- wurtzite GaN [P6₃mc], Sc–Cd defect pair (Sc_Ga–Cd_Ga), charge 0, spin 1/2, about Cs symmetry, nucleus: Ga with 4 N at 1.89 to 1.96 Å, 3.92 Å from the atom with the most spin, mean of 2 alike: PBEsol on HSE06 geometries CQ(⁶⁹Ga) -8.48 MHz, net spin within the atom's Voronoi cell 0.000 electrons